Calculated properties

low-density amorphous SiO2 network, reaction Si-O + H2 → Si-H + H-O of one molecule with one Si-O bond, site selected as typical, Si–O distance 1.61 Å, first shell of 4 O for the attacked Si and 2 Si for the leaving O, Si–O–Si = 125° / transition-state theory on r2SCAN+rVV10 (remark: not checked against measurements; the glass is a bond-switching model; may be several orders of magnitude too high; leaves out any barrier to the bond's final parting; no tunnelling or back reaction) / log10 of the first-order rate constant in s⁻¹ at 25 °C for a molecule adjacent to the bond: -33.8 / log10 per-bond rate (s⁻¹, equilibrated with 1 bar of gas, 25 °C): -38.8
glassy Hf2Si2O5N2, reaction Si-O + NH3 → Si-NH2 + H-O of one molecule with one Si-O bond, a single Si–O bond of 1.61 Å picked for a low-lying TS, where the attacked Si has 3 O and 1 N neighbours and the leaving O has 1 Si and 1 Hf, inclined at 166° to the bond / transition-state theory on r2SCAN+rVV10 (remark: not checked against measurements; a learned potential made the glass; other bonds change too; may be several orders of magnitude too high; the search is unsure in glasses with a metal; the highest of 2 saddles; includes the molecule's move from another atom, where it may react more easily; the attacked bond doesn't fully break; a higher saddle may lie on the way; no tunnelling or back reaction) / log10 of the first-order rate constant in s⁻¹ at 25 °C for a molecule adjacent to the bond: -6.8